First-principles data

formula  case  functional  remark  result
amorphous In-Ga-Zn-O (In:Ga:Zn = 4:2:3)  O atom (bonded to 2 In and 1 Ga; 2.89 Å from the defect) at an O vacancy holding two H (charge +2; as one H on metal and a hydroxyl; the missing O was bonded to 3 In; nearest metals In at 2.1 Å, In at 2.5 Å, Zn at 2.8 Å, In at 2.9 Å and Zn at 3.4 Å)  DFT-r2SCAN  not checked against measurements; a learned potential made the glass; without the cell's charged background, about 0.2 eV higher per unit of positive charge; with the core hole its sign may differ  initial-state chemical shift of the O 1s binding energy from its mean in the defect-free film -0.04 eV; initial-state oxygen 1s core-electron binding energy minus that of the same atom without the defect -0.01 eV
second transition state in the aqueous cleavage of the Si-H bond of SiH2(GeH3)-H (a cluster model of SiGe) by F⁻  3 further explicit waters, etchant at 1 mol/L, associative path; at this point: Si-H breaks and H transfer  ωB97M-V/SMD//B3LYP-D4  -  Si–H(leaving group) Wiberg bond index 0.21; partial charge on the central Si from IAO population analysis 0.85 e; IAO-derived partial atomic charge on the H being displaced -0.24 e
amorphous In-Ga-Zn-O (In:Ga:Zn = 4:1:1)  O atom (neighbours In at 2.03 Å (which has 4 O), In at 2.14 Å (4 O), In at 2.17 Å (6 O); 2.0 Å from the defect) at an O vacancy (charge +2; the missing O was bonded to 4 In; nearest metals In at 2.2 Å, In at 2.2 Å, In at 2.7 Å, In at 3.4 Å and In at 3.7 Å)  LAK ΔSCF on r2SCAN geometries  not checked against measurements; a learned potential made the glass; includes a lasting rearrangement of the glass; without the cell's charged background, about 0.2 eV higher per unit of positive charge  oxygen 1s core-level binding energy minus its mean value in the film without defects 0.22 eV
nitrided SiO₂ film on the polar 4H-SiC surfaces  Si atom (bonded to 5 O at 1.65 to 1.74 Å; bonded to the added O; 1.9 Å into the amorphous SiO2 from the interface at the C face (000-1) of 4H-SiC) at interstitial O (charge -2; 0.6 Å into the amorphous SiO2 from the interface at the C face (000-1) of 4H-SiC) in a stack  HSE06 ΔSCF  atoms' shifts narrowly missed their lab check; one small model of the interface; a lower structure may be missing; the frozen core made Si's shifts 12% too large in test molecules; includes this model's interface dipole  Si 2p core-level shift (CLS) referenced to the average binding energy inside the 4H-SiC with the defect absent 0.39 eV